DFT results

Within r²SCAN, Ca$_{2}$CuGe$_{6}$ in Amm2 is found to have a Cu 3d orbital occupancy per atom of 9.7, an E$_{F}$-referenced center of mass of the occupied Cu 3d partial DOS of -4.01 eV, a Ge 4s orbital occupancy per atom of 1.5, an E$_{F}$-referenced center of mass of the occupied Ge 4s partial DOS of -8.40 eV, a Ge 4p orbital occupancy per atom of 2.9 and an E$_{F}$-referenced center of mass of the occupied Ge 4p partial DOS of -3.07 eV.
K2S in Fm-3m was studied in r2SCAN+rVV10, where its K 3p orbital occupancy per atom equals 6.0, its band center ε_3p − E$_{VBM}$ of occupied K states equals -13.03 eV, its S 3p orbital occupancy per atom equals 5.4 and its band center ε_3p − E$_{VBM}$ of occupied S states equals -0.23 eV.
Within r²SCAN, La$_{2}$ScAg$_{3}$ in P4/mmm is found to have a La 5d orbital occupancy per atom of 2.4, an E$_{F}$-referenced center of mass of the occupied La 5d partial DOS of -1.62 eV, a La 4f orbital occupancy per atom of 0.1, an E$_{F}$-referenced center of mass of the occupied La 4f partial DOS of -1.43 eV, a Sc 3d orbital occupancy per atom of 1.8 and an E$_{F}$-referenced center of mass of the occupied Sc 3d partial DOS of -1.69 eV.
Within r²SCAN, BaCa(BO3)F in Cm is found to have a F 2p orbital occupancy per atom of 5.8 and a band center ε_2p − E$_{VBM}$ of occupied F states of -3.85 eV.
Ni5Pd in Cmmm was studied in r²SCAN, where its Ni 3d orbital occupancy per atom equals 8.8, its E$_{F}$-referenced center of mass of the occupied Ni 3d partial DOS equals -2.27 eV, its Pd 4d orbital occupancy per atom equals 9.3 and its E$_{F}$-referenced center of mass of the occupied Pd 4d partial DOS equals -3.77 eV.
YAgUS$_{4}$ in Imma was studied in r2SCAN+rVV10, where its S 3p orbital occupancy per atom equals 4.6 and its E$_{F}$-referenced center of mass of the occupied S 3p partial DOS equals -3.59 eV.
Na4Pa3TaN8 in R-3m was studied in r²SCAN, where its N 2p orbital occupancy per atom equals 4.0 and its band center ε_2p − E$_{VBM}$ of occupied N states equals -2.21 eV.
CuMn5Cl12 in C2/m was studied in r2SCAN+U+rVV10, where its Cu 3d orbital occupancy per atom equals 9.4, its band center ε_3d − E$_{VBM}$ of occupied Cu states equals -2.29 eV, its Mn 3d orbital occupancy per atom equals 5.2, its band center ε_3d − E$_{VBM}$ of occupied Mn states equals -2.88 eV, its Cl 3p orbital occupancy per atom equals 5.6 and its band center ε_3p − E$_{VBM}$ of occupied Cl states equals -2.70 eV.
V3Cr7 in C2/m was studied in r²SCAN, where its V 3d orbital occupancy per atom equals 3.9, its E$_{F}$-referenced center of mass of the occupied V 3d partial DOS equals -1.50 eV, its Cr 3d orbital occupancy per atom equals 5.1 and its E$_{F}$-referenced center of mass of the occupied Cr 3d partial DOS equals -1.81 eV.
Within r2SCAN+U+rVV10, CaFe$_{2}$I$_{8}$ in C2/m is found to have a Fe 3d orbital occupancy per atom of 6.1, a band center ε_3d − E$_{VBM}$ of occupied Fe states of -5.44 eV, an I 5p orbital occupancy per atom of 5.4 and a band center ε_5p − E$_{VBM}$ of occupied I states of -1.43 eV.
CeCuSb$_{2}$ in P4/nmm was studied in r²SCAN, where its Ce 5d orbital occupancy per atom equals 2.3, its E$_{F}$-referenced center of mass of the occupied Ce 5d partial DOS equals -2.75 eV, its Ce 4f orbital occupancy per atom equals 1.2, its E$_{F}$-referenced center of mass of the occupied Ce 4f partial DOS equals -0.39 eV, its Cu 3d orbital occupancy per atom equals 9.8 and its E$_{F}$-referenced center of mass of the occupied Cu 3d partial DOS equals -3.12 eV.
Cs$_{3}$HIBr in P2$_{1}$/m was studied in r2SCAN+rVV10, where its Cs 5p orbital occupancy per atom equals 6.0, its band center ε_5p − E$_{VBM}$ of occupied Cs states equals -8.39 eV, its H 1s orbital occupancy per atom equals 1.7, its band center ε_1s − E$_{VBM}$ of occupied H states equals -0.15 eV, its I 5p orbital occupancy per atom equals 5.7 and its band center ε_5p − E$_{VBM}$ of occupied I states equals -1.93 eV.
Within r²SCAN, VFeP in P2$_{1}$/m is found to have a V 3d orbital occupancy per atom of 4.1, an E$_{F}$-referenced center of mass of the occupied V 3d partial DOS of -2.23 eV, a Fe 3d orbital occupancy per atom of 7.0, an E$_{F}$-referenced center of mass of the occupied Fe 3d partial DOS of -2.24 eV, a P 3p orbital occupancy per atom of 3.7 and an E$_{F}$-referenced center of mass of the occupied P 3p partial DOS of -5.46 eV.
Within r²SCAN, InO2H in Pnnm is found to have an In 5s orbital occupancy per atom of 0.6, a band center ε_5s − E$_{VBM}$ of occupied In states of -4.49 eV, an In 5p orbital occupancy per atom of 0.7, a band center ε_5p − E$_{VBM}$ of occupied In states of -2.75 eV, an O 2p orbital occupancy per atom of 4.9 and a band center ε_2p − E$_{VBM}$ of occupied O states of -2.08 eV.
Sr$_{2}$AuGe$_{2}$ in C2/m was studied in r²SCAN, where its Au 5d orbital occupancy per atom equals 9.7, its E$_{F}$-referenced center of mass of the occupied Au 5d partial DOS equals -4.79 eV, its Ge 4s orbital occupancy per atom equals 1.6, its E$_{F}$-referenced center of mass of the occupied Ge 4s partial DOS equals -8.21 eV, its Ge 4p orbital occupancy per atom equals 3.6 and its E$_{F}$-referenced center of mass of the occupied Ge 4p partial DOS equals -2.08 eV.
Within r2SCAN+rVV10, Cs$_{2}$CoMnS$_{4}$ in Fddd is found to have a Cs 5p orbital occupancy per atom of 6.0, a band center ε_5p − E$_{VBM}$ of occupied Cs states of -8.56 eV, a Co 3d orbital occupancy per atom of 7.3, a band center ε_3d − E$_{VBM}$ of occupied Co states of -3.88 eV, a Mn 3d orbital occupancy per atom of 5.4 and a band center ε_3d − E$_{VBM}$ of occupied Mn states of -3.15 eV.